Simulation summary

Calculations on hexagonal wurtzite GaN having Ca on 12.5% of its cation sites and compensating vacancies on 4.17% of its N sites (σ = 0, monodomain, single SQS configuration, Ga42Ca6N46) with HSE06 (remark: not checked against measurements) yield an elastic stiffness C11 of 257 GPa, an elastic stiffness C12 of 104 GPa, an elastic stiffness C13 of 93 GPa, an elastic stiffness C33 of 269 GPa and an elastic stiffness C44 of 72 GPa.

With r2SCAN ΔSCF, we obtain for an O atom (bonded to 4 Hf at 2.03 to 2.54 Å; 0.2 Å from the defect's centre; 4.2 Å into the amorphous HfO2 from the electrode's outer plane) at an O vacancy (4.2 Å into the amorphous HfO2 from the electrode's outer plane) in a stack of TiN(001)/a-HfO2/TiN(001) stack with 5.2 extra O atoms per nm² (remark: atoms' shifts narrowly missed their lab check; one small model of the interface; the stack has a lower, rebuilt form; includes a wider rearrangement of the stack; atoms move off their sites; the defect has rebonded away from its first site) an O 1s core-level shift relative to the same atom in the defect-free structure of 0.31 eV.